Calculated properties

Q: What does r2SCAN+rVV10 give for a surface Ir atom (bonded to 9 Ir, and to O of the adsorbate; 1.2 Å below the adsorbate-free surface's top heavy atom; one of 2 alike) beside intact adsorbed RuO4 on 0.25 ML O(fcc)/Ir(111)-(2×2) (coverage 0.98 per nm²) (remark: a bond of the surface opens)?
A: The lower end of the Ir–Ir bond-length range is 2.70 Å, the longest Ir–Ir bond length is 2.77 Å and the Ir–O bond length to the adsorbate is 1.96 Å.